{"formula": "splitting of surface-bound HCOOH into surface-bound HCOO and H on the ruthenium (0001) surface already carrying 1.3 ethylcyclopentadienyl ligands per square nanometer", "case": "A = 1.59 nm²", "xc": "rev-vdW-DF2", "remark": "this method missed its lab check on clean surfaces' barriers; any barrier to entering the layer is left out", "energy of the transition state relative to the gas-phase reactant [eV]": -0.60}
{"formula": "the reaction MoCp(CO)2(NO)* → Mo(CO)2(NO)* + (Cp)* on Mo(110) precovered with 1.7 (Cp) per nm²", "case": "1.75 nm² cell", "xc": "optB88-vdW//rev-vdW-DF2", "remark": "the same calculation in rev-vdW-DF2 missed its lab check on clean surfaces' barriers; the barrier may be too high, as the path starts above the reactants' lowest state", "energy of the transition state relative to the gas-phase reactant [eV]": -3.25}